First-principles data

compound & system & theory & remark & result \\
\hline
additional He atom in a-Ru₅₀Ta₅₀ & mean over cells, without zero-point energy & PBEsol on rescaled r2SCAN geometries & not checked against measurements; a site's energy may be too low, if the glass itself settled; a learned potential made the glass & solution energy at the most stable site (per atom, from He gas) 2.64 eV \\
additional H atom in a-Ru₃₇Ta₃₇N₂₆ & in one cell, at the most stable site, with nearby atoms Ru 1.74, Ru 1.75, Ta 2.17 Å away, without zero-point energy & RPBE on rescaled r2SCAN geometries & not checked against measurements; a learned potential made the glass & solution energy at the most stable site (per atom, from H2 gas) -0.01 eV \\
additional Ar atom in a-Ti₃₇Al₂₇C₃₆ & in one cell, at the most stable site, with nearby atoms Al 2.72, Ti 2.78, Ti 2.90, C 2.94, Al 3.07, C 3.08, C 3.08, Ti 3.22, Ti 3.55 Å away, without zero-point energy & PBEsol on rescaled r2SCAN geometries & not checked against measurements; a site's energy may be too low, if the glass itself settled; a most stable site has a host atom moved to another place, and a lower one may have been missed; a learned potential made the glass & solution energy at the most stable site (per atom, from Ar gas) 3.77 eV \\
additional Br atom in a-Ta₃₆Si₁₄N₅₀ & in one cell, at the most stable site, with nearby atoms Ta 2.63, Si 2.69, N 2.70, N 2.72, N 2.80, N 2.81, Ta 2.84, Ta 2.87, N 2.88, N 2.93, Ta 3.09 Å away, without zero-point energy & RPBE on rescaled r2SCAN geometries & not checked against measurements; the glass itself settled at a site, which makes this unsure; a learned potential made the glass & solution energy at the most stable site (per atom, from Br2 gas) 1.48 eV \\
additional F atom in a-W₃₆Si₁₄N₅₀ & in one cell, at the most stable site, with nearby atoms Si 1.64, W 2.22, N 2.58 Å away, without zero-point energy & r²SCAN & not checked against measurements; the glass itself settled at a site, which makes this unsure; a most stable site has a host atom moved to another place, and a lower one may have been missed; a learned potential made the glass & solution energy at the most stable site (per atom, from F2 gas) -4.36 eV \\
additional He atom in a-Ti₄₂Si₈N₅₀ & mean over cells, without zero-point energy & r²SCAN & not checked against measurements; a cell of the glass isn't fully settled; a most stable site has a host atom moved to another place, and a lower one may have been missed; a learned potential made the glass & solution energy at the most stable site (per atom, from He gas) 0.48 eV \\
additional N atom in a-Ti₃₅Si₂₂N₄₃ & in one cell, at the most stable site, with nearby atoms Si 1.69, Ti 1.98, Ti 2.04, Ti 2.11 Å away, without zero-point energy & r²SCAN & not checked against measurements; a learned potential made the glass & solution energy at the most stable site (per atom, from N2 gas) -1.67 eV \\